First-principles data

r2SCAN gives C diffusion along the coincidence interface of Rh(111) with TiN(001) (16:11 heterointerface supercell, azimuthal angle 4.3°, misfit strain of 2.4% and -0.8% accommodated in TiN) (remark: this method missed its lab check; an idealized interface) an activation energy for diffusion along [-101] (including any defect formation energy) of 1.31 eV, an activation energy for diffusion along [1-21] (including any defect formation energy) of 1.31 eV, an activation energy in the easiest direction minus the bulk value of -0.30 eV and an activation enthalpy of s·δ·D_gb relative to volume diffusion, lowest-energy direction of -0.97 eV. ωB97M-V//ωB97X-D3(BJ) gives the protolytic elimination of HBr from WBr4F + HF to form WBr3F2 in the gas phase (remark: this method missed its lab check on activation energies; strong spin-orbit coupling is left out) a Δ‡H at 298 K (doublet PES, referenced to separated reactants) of 4.8 kJ/mol. r2SCAN gives Ni diffusion by exchange with a vacancy in hafnium carbide (HfC) (Fm-3m) (substituting for C, as a complex with a vacant C site) a Bader charge on Ni at the saddle point of -1.01 e, a magnetic moment of Ni at the transition state of 0 μB, a saddle-point relaxation volume of 15.1 Å³, a nearest nickel-carbon distance at the transition state of 1.94 Å and a nearest nickel-hafnium distance at the transition state of 2.39 Å. PBEsol gives the band of the C-C stretch of CH bonded to two C and Ru (the higher in wavenumber of 2 such; 2 modes per cell) at the reacting site after the step RuCp2 → Ru(C5H5)* + C5H5* on clean Cu(111) surface (in-plane cell area of 0.9 nm²) (remark: such values missed their lab check in r2SCAN+rVV10; the product may have lower forms) an intensity-weighted harmonic frequency ΣI_iω_i/ΣI_i of 1352 cm-1. CCSD(T)//PBE0-D3(BJ) predicts that the gas-phase reaction CH2CCHNH2 → CHCCHNH2 + H (remark: not checked against measurements) has an enthalpy change for the reaction at 298 K of 356.5 kJ/mol. r²SCAN on HSE06 geometries predicts that a F–S defect pair (F(i)–S(C)) in 4H-silicon carbide (P63mc) (4H polytype, charge 0, spin 1/2, on the hexagonal site of C, about Cs symmetry, nucleus: Si with 3 C at 1.84 to 1.85 Å and 1 S at 2.16 Å, with the most spin) (remark: probably depends on the cell's size) has a site spin magnetisation (Voronoi-cell integration) of 0.192 electrons. harmonic transition-state theory on rev-vdW-DF2 gives the reaction Rh(CH2CHCHCH2)* → Rh(CH2CHCHCH)* + H* on Rh(100) (remark: this method missed its lab check on barriers) a decadic logarithm of the forward rate coefficient in s⁻¹ at 200 °C of 9.4, a decadic logarithm of the forward rate coefficient in s⁻¹ at 300 °C of 10.1, a decadic logarithm of the forward rate coefficient in s⁻¹ at 400 °C of 10.5 and a log10 of the reverse rate constant in s⁻¹ at 300 °C, per site at unit coverages of 8.0. HSE06 predicts that an As dangling bond (back-bonded to two Ga) near the Al2O3/As-terminated GaAs(001) interface (0.7 Å into the GaAs from interface 1, the upper As-terminated (001) face of GaAs against Al2O3, total charge 0, reaction: As-H + H′2 → As-H′ + HH′) (remark: one path at one site in one model; an end point may not be fully relaxed; more than one step, with one saddle converged; the path dips below its start; not checked against measurements) has a barrier for the forward reaction of 1.12 eV. rev-vdW-DF2 predicts that Cl in a subsurface interstitial site below the Ni-terminated (100) face of Ni2Si in the δ phase (in the b < a < c setting, Cl surface density 1.9 atoms/nm², most stable site at depth d, 2.15 Å ≤ d ≤ 4.3 Å) (remark: a whole plane shifted sideways, so it may depend on the slab's size; metastable, as a structure with a displaced host atom lies over 1 eV lower) has a Cl vibrational frequency (lowest of three modes, frozen lattice) of 156 cm-1, an intermediate frequency among the three frozen-host vibrational modes of the chlorine atom of 271 cm-1 and a wavenumber ν̃ of the highest of three localised chlorine vibrations in a static lattice of 327 cm-1. PBEsol predicts that the band of the C-C stretch of CH bonded to two C and Pt (mixed with the bend of CH bonded to two C and Pt; the higher in wavenumber of 2 such; one mode per cell) at the reacting site after the step Pt(MeCp)Me3 → C9H15Pt* + H* (Pt(MeCp)Me3 dissociates at a C-H bond of the ring's methyl) on Ir(111), with a quarter layer of O in fcc hollows (2×2) (in-plane cell area of 1.0 nm²) (remark: not checked against measurements; the product may have lower forms) has an out-of-plane IR intensity per cell of 3.1 km/mol. DD-r²SCAN predicts that a Cd–B defect pair (Cd(Ga)–B(Ga)) in wurtzite gallium nitride (P63mc) (minimum-energy configuration at every charge state) (remark: not checked against measurements) has a relaxation volume in charge state 0 of -4.0 Å³, a slope of the defect formation energy versus biaxial strain in the (001) plane (tensile positive) for charge state 0 of 80 meV/%, a dE_f/dε for uniaxial stress ∥ [100] (ε > 0 in tension, q = 0, min. over orientations) of 9 meV/% and a strain derivative of the defect formation energy for uniaxial stress along [100] (tensile strain positive), charge state 0, maximum over defect orientations of 55 meV/%. ωB97M-V//r²SCAN+rVV10 gives the reaction Ca* + 2 HCl(g) + CO(g) → Ca vacancy holding 2 H + CaCl2(CO)(g) at a top Ca atom (originally bonded to 5 O) on bare CaO(100) (1.37 nm² cell) (remark: not checked against measurements) a net reaction energy per atom removed of -0.15 eV.